We ran PBEsol on trigonal ZrHf2C2N (P3m1) and found that its formation energy per atom is -1.34 eV per atom.
We ran PET-OMat-S (machine-learned potential) on rhombohedral TiSiC2 (R3m) and found that its formation energy per atom is -0.07 eV per atom.